DFT results

* SiHI3 adsorbed on the Si-terminated HfSi(210) surface (b < c < a): rev-vdW-DF2 (remark: an adsorbate has partly split; some starts fell apart, so it may be short-lived) shortest bond from adsorbate I to surface Hf 2.95 Å, shortest bond from adsorbate Si to surface Si 2.42 Å, longest I-Si bond length within the adsorbate 2.96 Å, Si-H bond length within the adsorbate 1.50 Å